Q: What does r2SCAN give for an O atom (bonded to 3 In; 1.76 Å from the defect) at an O vacancy (charge +2; the missing O was bonded to 4 In; nearest metals In at 2.3 Å, In at 2.5 Å, In at 2.6 Å, In at 2.7 Å and Zn at 3.2 Å) in a-In-Zn-O (cation ratio In:Zn = 5:1) (remark: not checked against measurements; a learned potential made the glass; without the cell's charged background, about 0.2 eV higher per unit of positive charge; with the core hole its sign may differ)?
A: The O 1s XPS binding energy shift (initial-state approximation) referenced to the mean of all O sites in the defect-free film is -0.15 eV and the O 1s BE shift (initial state only, same atom, defective minus pristine) is -0.32 eV.

Q: What does ωB97X-D3(BJ) give for gaseous c-C2H4O⁻ (doublet, rearranged, anion of: ethylene oxide) (remark: the ion is at best metastable)?
A: The net atomic charge of oxygen in the Hirshfeld scheme is -0.54 e and the Hirshfeld spin population on the O atom is 0.22.

Q: What does r2SCAN give for an O atom (bonded to 3 In and 1 Ga; 3.36 Å from the defect) at an O vacancy holding one H (charge +1; as H on metal; the missing O was bonded to 3 In and 1 Ga; nearest metals Ga at 1.9 Å, In at 2.5 Å, In at 2.5 Å, In at 2.6 Å and Ga at 3.3 Å) in amorphous InGaZnO4 of low density (5.53 g/cm³) (remark: not checked against measurements; a learned potential made the glass; without the cell's charged background, about 0.2 eV higher per unit of positive charge; with the core hole its sign may differ)?
A: The O 1s XPS binding energy shift (initial-state approximation) referenced to the mean of all O sites in the defect-free film is 0.11 eV and the O 1s BE shift (initial state only, same atom, defective minus pristine) is 0.15 eV.

Q: What does r2SCAN give for substitutional silicon on an tantalum site in a-Ta36Si14N50 (avg. over sites) (remark: not checked against measurements; a learned potential made the glass; only 1 site gave a value; sites were chosen for an easy hop of the host's atom)?
A: The solute–vacancy binding energy for an adjacent Ta vacancy (positive = attraction) is 0.00 eV, the vacancy exchange barrier with a neighboring Ta vacancy is 0.90 eV and the vacancy-hop activation energy relative to Ta self-diffusion (migration barrier difference minus binding energy) is -0.10 eV.

Q: What does optB88-vdW//rev-vdW-DF2 give for the reaction Mo(CH3NCH2)(N(CH3)2)3* → Mo(N(CH3)2)3* + CH3NCH2* on Si-terminated tetragonal MoSi2(112) (remark: the same calculation in rev-vdW-DF2 missed its lab check; the saddle has no imaginary mode on a rigid slab; the surface itself rearranges)?
A: The activation barrier relative to the adsorbed reactant is 0.62 eV.

Q: What does r2SCAN-D4//ωB97X-D3(BJ) give for dissociative ionization of gaseous TaH5 into TaH4 + H⁺ + 2 e⁻ by electron impact (remark: not checked against measurements)?
A: The minimum energy thermochemically required for the reaction at 0 K is 16.30 eV.

Q: What does r2SCAN+rVV10 give for the reaction O-H* + Hf(NEtMe)4 → O-Hf(NEtMe)3* + HNEtMe (first ligand exchange) on hydroxylated monoclinic ZrO2(001), with 7.5 bridging OH per nm² (1.07 nm² cell) (remark: not checked against measurements)?
A: The binding energy of the reactant to the surface (negative if bound) is -2.37 eV, the reaction energy with reactants and products at infinite separation is -1.56 eV, the reaction energy from separated reactants to separated products at the most favorable site found is -2.79 eV, the reaction energy ΔE_r before product desorption, referenced to the separated reactants is -2.57 eV and the desorption energy of the gas-phase product is 1.01 eV.

Q: What does ωB97M-V//ωB97X-D3(BJ) give for the gas-phase dissociation TeH(OSiMe3)⁺ → Te(OSiMe3) + H⁺ (remark: not checked against measurements)?
A: The ΔE of dissociation at 0 K is 8.01 eV.

Task: estimate the LAK on r2SCAN geometries result for an O atom (bonded to 1 Ga and 2 Zn; 2.81 Å from the defect) at interstitial H (charge -1; as H on metal; nearest metals Ga at 1.7 Å, Zn at 1.8 Å, Ga at 2.2 Å, Ga at 2.6 Å and In at 3.5 Å) in a-In–Ga–Zn–O with cation ratio In:Ga:Zn = 1:3:6 (remark: such values missed their lab check; a learned potential made the glass; usually not the lowest form at this charge).
Answer: ¹⁷O quadrupole coupling C_Q (eQV_zz/h) 4.00 MHz

Q: What does RPBE//rev-vdW-DF2 give for the (221) surface plane of platinum dialuminide in Fm-3m (outer planes as cut: Pt/Al2/Pt/Al2 at depths of 0.0/0.5/1.0/1.5 Å) (remark: not checked against measurements)?
A: The surface formation energy (at mid-range chemical potentials) is 1.40 J m-2.

Task: estimate the r2SCAN+rVV10 result for a C atom (bonded to H, 2 C and Ru, and to Ru of the surface; one of 2 alike) of intact adsorbed RuCp2 on bare RuAl(110) surface (adsorption density 1.00 nm⁻²) (remark: at best metastable, as a reacted form is lower).
Answer: C-H bond distance 1.11 angstrom, shortest C–C bond length 1.43 angstrom, longest C–C bond length 1.45 angstrom, C-Ru bond distance 2.18 angstrom, C(adsorbate)-Ru(surface) bond distance 2.46 angstrom and height above the topmost non-hydrogen atom of the adsorbate-free surface 2.4 angstrom

Task: estimate the PBEsol on r2SCAN geometries result for the intrinsic I_2 fault on the (0001) plane in zinc monoxide in P63mc (ε_xx = ε_yy = +2%, with x and y in the plane).
Answer: fault-induced potential step ΔV (electron potential energy), crossing towards the cation face -0.237 eV

Q: What does transition-state theory on r2SCAN+rVV10 give for the reaction [C6H15O3Si]* + Hf(MeCp)2Me(OMe) → Me* + [C6H15O3Si]Hf(MeCp)2(OMe)* (Hf(MeCp)2Me(OMe) = methoxo(methyl)bis(methylcyclopentadienyl)hafnium) at a full inhibitor layer of trimethoxy(propyl)silane (bound by Si(nPr)(OMe)3 → SiC6H15O3* + ½ H2; 1.9 per nm²) on bare Ru(0001) (1.57 nm² cell, gas at 10 Pa) (remark: not checked against measurements; the product can fall back, so it assumes a further step that takes 1 s; with estimated vibrations)?
A: The log10 of the net rate per site in s⁻¹ at 150 °C, ignoring competing reactions is -19.5, the log10 of the net rate per site in s⁻¹ at 250 °C, ignoring competing reactions is -17.3 and the log10 of the net rate per site in s⁻¹ at 350 °C, ignoring competing reactions is -17.3.

Task: estimate the rev-vdW-DF2 result for Re substitutional at the W site of freestanding single-layer 2H-WSe2 (remark: a lower bound, as the guest's own compounds aren't counted; not checked against measurements).
Answer: neutral defect formation energy under W-rich conditions, with μ_Re referenced to hcp Re 1.57 eV and neutral defect formation energy under Se-rich conditions, with μ_Re referenced to hcp Re 0.09 eV

Task: estimate the r2SCAN molecular dynamics result for a primary N recoil in aluminium nitride in P63mc (wurtzite-type, 192-atom supercell at 0 K, recoil atom 4-fold coordinated by Al, launched along [-1 0.57 0.43 0.55], 33° from head-on with a bonding partner, Al atom 1.6 Å along the launch line and 1.0 Å off it) (remark: not checked against measurements; from the kinematics of one head-on collision with a free atom).
Answer: E_min of H ions to transfer E_d (any surviving defect) 78.6 eV, E_min of He ions to transfer E_d (any surviving defect) 28.5 eV, E_min of B ions to transfer E_d (any surviving defect) 20.0 eV, E_min of F ions to transfer E_d (any surviving defect) 20.2 eV, E_min of Ar ions to transfer E_d (any surviving defect) 25.6 eV and E_min of As ions to transfer E_d (any surviving defect) 37.1 eV

Task: estimate the RPBE result for the bcc Mo(110) / 44.3 O atoms per nm² / bcc W(110) junction (listed from the bottom up, strained by up to 0.3%, close-packed rows parallel) (remark: the same calculation in r2SCAN missed its lab check; an idealized interface; the parted faces rebuild; a small or negative work is unsure; a lower structure may exist).
Answer: interface-stack work of separation, weakest plane -0.01 J m-2